Simulation summary

According to r2SCAN+U, Mg2FeWO6 (P21/c) has an elastic constant (C44) of 75.0 GPa, an elastic constant (C55) of 83.4 GPa, an elastic constant (C66) of 64.8 GPa, an elastic constant (C15) of 7.7 GPa, an elastic constant (C25) of 7.1 GPa and an elastic constant (C35) of -4.6 GPa.
At the r2SCAN+SOC level, CuMg2(PO4)2 (P-1) shows an orbital moments (spins along [1 0.82 −0.03], Cu) of 0.024 μB and an orbital moments (spins along [−0.88 1 −0.45], Cu) of 0.028 μB.
According to r2SCAN+U, VO (vanadium(II) oxide) (Pmmn) has a bulk over shear modulus of 1.71, a longitudinal sound speed of 7.59 km/s, a transverse sound speed of 4.35 km/s, a mean sound speed of 4.83 km/s, a Debye temperature of 667 K and a minimum lattice thermal conductivity of 2.0 W/(m K). In experiments on VO (Fm-3m), the Debye temperature is 614 K.
At the r2SCAN level, hardystonite (ZnCa2Si2O7) shows a mean Bader basin volume (Ca) of 12.4 Å³, a mean Bader basin volume (Zn) of 10.0 Å³, a mean Bader basin volume (Si) of 2.9 Å³ and a mean Bader basin volume (O) of 15.9 Å³.